We ran PBEsol ΔSCF on r2SCAN+rVV10 geometries on a surface Rh atom (bonded to H and 9 Rh, and to C of the adsorbate; 0.3 Å above the adsorbate-free surface's top heavy atom) beside the adsorbed product of the step C5H5* → C5H4* + H* (earlier: Cp is adsorbed alone) on bare Rh(111) surface (coverage 1.01 per nm²) (remark: its lab check passed, but had no case like this; the product may have lower forms) and found that its Rh 3d5/2 binding energy (referenced to the Fermi level, calibrated to one measured line) is 307.17 eV and its Rh 3d5/2 binding energy shift relative to the substrate peak is -0.05 eV.